Calculated properties

Calculations on CoLa3O (space group Pm-3m) with MACE-MPA-0 (machine-learned potential) yield a bulk modulus of 55 GPa.

With DFT (PBEsol), we obtain for AgIn2LiTe4 (space group Aem2) a formation energy of -0.4 eV/atom.

With SCAN+rVV10, we obtain for Cd6Mo (space group Fm-3m) a magnetic moment of 0.0 μB/atom.

Calculations on TiTeSe4O12 (space group P-1) with hybrid DFT (HSE06) yield a computed band gap of 3.0 eV.

Calculations on Au2Nb3V (space group C2/m) with RPA@r2SCAN yield a formation energy of -0.1 eV/atom.

With PET-MAD-S 1.6 (machine-learned potential), we obtain for InGa4P2Bi3 (space group Imm2) a lowest optical phonon at the zone centre (negative if imaginary) of 28.32 cm⁻¹.

Calculations on Pb7Se6Te (space group R3m) with DFT (r2SCAN) yield an electron effective mass of 0.43 m_e.

Calculations on ZnGa2S2TeSe (space group P1) (+0.8% uniaxial strain along [001]) with hybrid DFT (HSE06) yield an onset of strong absorption (10 per μm) of 3.338 eV, a reflectance at 589 nm of 20.51 %, a refractive index at 589 nm of 2.656, an extinction coefficient at 589 nm of 0.000, a refractive index at 193 nm of 2.595 and an extinction coefficient at 193 nm of 1.909.

With PET-OMAD-S (machine-learned potential), we obtain for β-HgS (space group F-43m) (remark: doubtful: it includes the strain energy of another functional's geometry) a formation energy of -0.2 eV/atom. In experiments on it, the formation enthalpy is -53.6 kJ/mol, or -0.278 eV/atom (black, cubic).

Calculations on MgPb5Se3Te3 (space group P3m1) (-4.5% biaxial strain in the (11-20) plane) with hybrid DFT (HSE06) yield a computed band gap of 0.5 eV.

Calculations on In2LaPt (space group Cmcm) with hybrid DFT (HSE06) (remark: without LO-TO splitting) yield a highest zone-center phonon of 162 cm-1.

Calculations on Ga4MgO8Zn (space group Amm2) with DFT (r2SCAN) yield a formation energy of -2.1 eV/atom.

Calculations on Hf2S4Te2V (space group Cm) with HSE03 yield a computed band gap of 0.0 eV.

With DFT (r2SCAN), we obtain for AsCuN2 (space group I-42d) (on the lattice of CuPN2) a mean distance to the nearest neighbour of 1.799 Å and a mean distance from the As site to its 4 nearest neighbours of 1.747 Å.

Calculations on Nb2Sn3Te10 (space group C2/m) with mBEEF (remark: doubtful: it includes the strain energy of another functional's geometry) yield a formation energy of -0.2 eV/atom.

Calculations on NiPtCu3 (space group Imm2) with SevenNet-l3i5 (machine-learned potential) yield a volume of 13 Å³/atom.

Calculations on CuV2Zn (space group Ama2) with RPA@r2SCAN yield a formation energy of 0.2 eV/atom.

With EAM (force field), we obtain for Zr4Ag3Au5 (space group I4mm) (remark: doubtful: it relaxed to a cell whose proportions differ from the given one's by over 8%) a lowest optical phonon at the zone centre (negative if imaginary) of 16.93 cm⁻¹.

Calculations on Mn3Si (space group Pm-3n) with HISS (remark: doubtful) yield a bulk modulus of 74 GPa.

Calculations on Zr5Se4 (space group I4/m) with LAK yield a density of states within about 0.2 eV of the Fermi level of 0.621 states/eV per atom.

Calculations on AlGa2P3 (space group Cm) (at 4 GPa) with HSE06@PBE yield a computed smallest direct gap of 2.403 eV.

Calculations on Hf2O8TiV (space group Pmm2) (+1.6% uniaxial strain along [010]) with PET-OMat-S (machine-learned potential) yield an energy relative to the unstrained cell of 2.563 meV/atom and a uniaxial stress, positive in tension of 3.982 GPa.

With HLE17, we obtain for Cl7IMo2O2 (space group P1) (at 1 GPa) an electron effective mass of 1.55 m_e.

With PET-MAD-S 1.6+D3(BJ) (machine-learned potential), we obtain for X2-O5Sc2Si (+1.5% biaxial strain in the (001) plane) an energy relative to the unstrained cell of 3.835 meV/atom and a mean in-plane stress, positive in tension of 3.409 GPa.

With rev-vdW-DF2, we obtain for Ti (space group Pm-3n) a magnetic moment of 0.3 μB/atom.

Calculations on Co4Cu3Ni (space group R-3m) with DFT-LDA yield a density of states within about 0.2 eV of the Fermi level of 1.133 states/eV per atom, a spin polarisation near the Fermi level of -70.76 % and a largest spin moment on one atom of 1.545 μB.

With DFT (PBEsol), we obtain for PdAuSn6 (space group R-3) (on the lattice of NiAuSn6) a computed band gap of 0.0 eV.

Calculations on CdMg2O4Zn (space group P1) (Cm order) with SevenNet-0 (machine-learned potential) yield an energy relative to the C2/m order of 0.313 meV/atom.

Calculations on AlLa2NiO6 (space group R-3) with hybrid DFT (HSE06) yield a density of states within about 0.2 eV of the Fermi level of 0.210 states/eV per atom, a spin polarisation near the Fermi level of 100 % and a largest spin moment on one atom of 1.200 μB.

With PET-OMat-S (machine-learned potential), we obtain for NaScTe2 (space group R-3m) a shear modulus (Hill average) of 18.55 GPa, a Young's modulus (Hill average) of 46.64 GPa, an elastic constant C11 of 65.04 GPa, an elastic constant C12 of 17.75 GPa, an elastic constant C13 of 19.46 GPa and an elastic constant C33 of 47.20 GPa.

Calculations on AuCa4Cu3 (space group Pmm2) with MS0 yield a computed band gap of 0.0 eV.

With DFT (PBEsol), we obtain for Mo7Ni (space group Im-3m) a Poisson's ratio (Hill average) of 0.322, a longitudinal speed of sound in a polycrystal of 6.360 km/s, a transverse speed of sound in a polycrystal of 3.258 km/s and an elastic Debye temperature of 442.7 K.